First-principles data

| Formula | Space group | System | Method | Density of states N(E) averaged over approximately EF ± 0.2 eV [states/eV per atom] | Average in-plane normal stress (+ tensile, − compressive) [GPa] |
|---|---|---|---|---|---|
| MoCo4Al5 | P4/mmm | +2.4% biaxial strain in the (001) plane | GGA-PBEsol | 0.716 | 6.761 |